DFT results

Formula	Theory	Remark	Em of the Ti–vacancy complex on Mo sites, ∥ [11̄0] [eV]	Em of the Ti–vacancy complex on Mo sites, ∥ [113̄] [eV]	Migration activation energy Em of interstitial(cy) Ti parallel to [11̄0] [eV]	Migration activation energy Em of interstitial(cy) Ti parallel to [113̄] [eV]
Ti diffusion along the Σ11 (332)[1-10] symmetric tilt grain boundary in bcc Mo	DFT-PBEsol	the same calculation in r2SCAN missed its lab check	1.84	1.49	1.00	0.67